1. AsI3 [R-3], +0.8% uniaxial deformation along [1-100]: r2SCAN+D3(BJ) calculated smallest direct gap 2.419 eV
2. Ca2SnO4 [Pbam]: BLYP electron effective mass 0.38 electron masses
3. Ca6TiO8 [Fm-3m]: DFT (PBEsol) static dielectric constant 16.2
4. WMo3S8 [Cm], +1% uniaxial deformation along [001]: PBE+D3(BJ) volume 17.4 Å³ per atom
5. WCrN2 [P3m1]: LAK (remark: doubtful) density of states at the Fermi level 0.503 states/eV per atom
6. InAl3N4 [Cm], +3% uniaxial strain along [010]: PET-MAD-S 1.6 (machine-learned potential) energy relative to the unstrained cell 9.027 meV/atom, uniaxial stress, positive in tension 8.100 GPa
7. Ba2ZrSnO6 [P4/mmm], +3% uniaxial deformation along [001]: r2SCAN meta-GGA (remark: doubtful) hole mass (harmonic mean over directions) 1.432 m_e
8. CdZnF4, two-dimensional crystal, +1.2% uniaxial strain along the shortest lattice vector: PBE+SOC electron effective mass 0.56 electron masses
9. Cu2TaNbS6 [Pmc2_1], -0.8% uniaxial deformation along [010]: DFT (PBE) electron effective mass 1.08 electron masses
10. TaNb2C3 [Immm], biaxial ε_∥ = -1%, (001) plane: r2SCAN meta-GGA lowest optical phonon at the zone centre (negative if imaginary) 128.3 cm⁻¹
11. MgIn2H8 [P-3m1]: DFT-LDA calculated band gap 2.76 eV
12. chalcopyrite AgInS2 [I-42d]: DFT (PBEsol) (remark: without LO-TO splitting) highest zone-center phonon 312 cm⁻¹
13. MgSnN2 [R3m]: MACE-MPA-0 (machine-learned potential) (remark: without LO-TO splitting) highest zone-center phonon 633 cm⁻¹
14. cubic BaZrO3 [Pm-3m], started as Amm2: BLYP calculated band gap 3.20 eV; vs expt.: band gap = 5.3 eV (cubic perovskite)
15. Fe3NiN [Pm-3m], +1.5% uniaxial deformation along [110]: DFT (PBEsol) spin polarisation near the Fermi level -46.03 %, largest spin moment on one atom 2.291 μB, energy relative to the unstrained cell 1.271 meV/atom, uniaxial stress, positive in tension 3.071 GPa
16. GaB6As5Sb2 [R3m]: PET-MAD-S 1.6 (machine-learned potential) formation energy 0.07 eV per atom